First-principles data

compound & method & Abbe's number & spread of the absorption onset energy E$_{onset}$ between polarisations [eV] & independent-particle electronic dielectric constant & theoretical maximum solar cell efficiency for a film 500 nm thick [%] & absorption coefficient at 589 nm [per μm] \\
\hline
wurtzite-derived ZnTiN$_2$ & r2SCAN with independent particles and HSE06's gap & 16.5 & 0.04 & 6.55 & 0.0 & 0.00 \\